Simulation summary

At the PBEsol level, In3PSb2 in P3m1, no. 156 shows a N(E) within ~0.4 eV of EF of 0.069 states/eV per atom.
According to PBE, BiCd2Ba2AsF2 in P2_1/m, no. 11 ((2,2) superlattice) has a me* of 0.22 m₀.
At the PET-OMat-S+D3(BJ) (machine-learned potential) level, Ga4AsPSb2 in P-4m2, no. 115 ((1,1) superlattice) shows a stiffness matrix element C44 of 44.00 GPa, a Poisson's ratio from the Hill-averaged bulk and shear moduli of 0.254, an empirical Vickers hardness estimate of 5.298 GPa, a polycrystalline P-wave velocity of 4.521 km/s, a polycrystalline transverse sound velocity of 2.596 km/s and a ΘD (elastic) of 293.4 K.
According to MACE-MPA-0 (machine-learned potential), GaAlCO in P3m1 has a bulk modulus of 137 GPa.
According to PBE, CoPd3SeSTe2 in P3m1, no. 156 ((1,1) superlattice) has a heat of formation of -0.20 eV per atom.
At the PBE level, the iron cobalt nickel boride FeCoNi2B4 in Pmm2, no. 25 ((1,1) superlattice) shows a net magnetic moment μ of 0.14 Bohr magnetons per atom.
At the AM05 level, Nb2TiHfC2N2 in P3m1, no. 156 ((2,2) superlattice) shows a N(E) within ~0.4 eV of EF of 0.260 states/eV per atom.
According to r2SCAN+SOC, PbGePAs in Cm, no. 8 (remark: doubtful: it includes the strain energy of another functional's geometry) has a heat of formation of 0.14 eV per atom.
At the SevenNet-l3i5 (machine-learned potential) level, the titanium tin selenide TiSnSe4 in P222_1, no. 17 ((2,2) superlattice) shows a bulk modulus of 10 GPa.
According to PBEsol, the cadmium magnesium nitride Cd2MgN2 in I4/mmm, no. 139 has a N(E) within ~0.4 eV of EF of 0.243 states/eV per atom.
According to PBE+D3(BJ), a sheet of Bi2S3 (two layers, parallel, S over S) has a cell length a of 3.992 angstrom, a mean distance to the closest neighbouring atom of 2.775 angstrom, a thickness t measured between outermost atomic centres of 16.76 angstrom and a center-to-center interlayer distance of 10.12 angstrom.
At the rev-vdW-DF2 level, a 2D form of tantalum sulfide TaS2 (double layer, interlayer rotation 180°, S at the Ta top site) shows a work function of 5.27 eV.
According to HSE06@PBE, Zn2CdMgS3Te in Pmm2, no. 25 ((2,2) superlattice) (remark: doubtful: differences from other cells or methods may come from unequal k-meshes, smearings or other settings) has a theoretical band gap of 1.29 eV.
At the PBEsol level, the hafnium zirconium nitride HfZrN2 in P-6m2, no. 187 shows a N(E) within ~0.4 eV of EF of 0.248 states/eV per atom.
According to PBEsol, Zn2SeS in P-4m2, no. 115 has a theoretical band gap of 1.34 eV.
According to PBE, Sn2Pb2S2TeSe in Pmm2, no. 25 ((1,1) superlattice) has a heat of formation of -0.41 eV per atom.
According to PBE, the nickel indium antimonide Ni2InSb in Pmn2_1, no. 31 has a heat of formation of -0.15 eV per atom.
At the MACE-MPA-0 (machine-learned potential) level, BaSrCuO2Te in P4/mmm (2 + 2 superlattice) shows an atomic volume of 21.1 A^3/atom.
According to r2SCAN, MnCoPtNi in Pmmm has a net magnetic moment μ of 1.70 Bohr magnetons per atom.
According to PBEsol, L21 AlFe2V has a heat of formation of -0.46 eV per atom.
At the PET-OMat-S (machine-learned potential) level, CoCuAl2 in P21 shows a bulk modulus of 137 GPa.
According to AM05, Ni2Mn2SeSTe2 in P3m1, no. 156 ((1,1) superlattice) has a N(E) within ~0.4 eV of EF of 0.646 states/eV per atom, an electron spin polarization in an energy window around EF of 6.40 % and a maximum local spin moment of 3.352 Bohr magnetons.
According to rev-vdW-DF2, a 2D form of vanadium telluride VTe2 (double layer, interlayer rotation 180°, Te at the V top site) (remark: doubtful) has a N(E) within ~0.2 eV of EF of 0.314 states/eV per atom and an electron spin polarization in an energy window around EF of -18.79 %.
According to PBE+D3(BJ), a 2D form of GaInSSe (double layer, interlayer rotation 180°, Se at the S top site) has an adhesion energy between the two layers of 0.197 J/m^2.
According to PBE+D3(BJ), a sheet of InGaSeTe (two layers, parallel, Se over a hollow) (remark: doubtful) has an IP of 4.79 eV.
At the PET-OMat-S (machine-learned potential) level, Y2MnNiO6 in P-6m2 (1 + 1 superlattice) shows a bulk modulus of 145 GPa.
According to PBEsol, Al2In2AsP2Sb in Pm, no. 6 has a heat of formation of -0.23 eV per atom.
At the r2SCAN+rVV10 level, Ir2Cu3Ni3 intermetallic in P2/m, no. 10 ((3,3) superlattice) shows a N(E) within ~0.4 eV of EF of 0.868 states/eV per atom, an electron spin polarization in an energy window around EF of -39.52 % and a maximum local spin moment of 0.886 Bohr magnetons.
At the PBE+D3 level, the indium aluminum gallium nitride In2AlGaN4 in Cm, no. 8 ((1,1) superlattice) shows an atomic volume of 13.5 A^3/atom.
At the PET-OMat-S (machine-learned potential) level, Pd2SiGe in Pmc2_1, no. 26 ((1,1) superlattice) shows a Voigt–Reuss–Hill shear modulus of 45.37 GPa, an aggregate Young's modulus Y (VRH) of 122.2 GPa, a highest zone-center phonon frequency of the computed cell of 326.7 1/cm, a Poisson's ratio from the Hill-averaged bulk and shear moduli of 0.346, a polycrystalline P-wave velocity of 4.850 km/s and a polycrystalline transverse sound velocity of 2.351 km/s.
According to LAK, a sheet of WS2 (two layers, parallel, S over S) has an IP of 5.66 eV.
According to LDA, the niobium chromium ruthenium carbide NbCr2RuC2 in P4mm, no. 99 has a net magnetic moment μ of 0.08 Bohr magnetons per atom.